DFT results

With DFT-PBEsol, we obtain for cubic SnSiO$_{4}$ (F-43m) (in the TiSiO$_{4}$ lattice) a static dielectric constant ε$_{0}$ of 4.9. With DFT-r2SCAN, we obtain for RbK3VO4 (P-1) a total magnetic moment per atom of 0.11 μB per atom.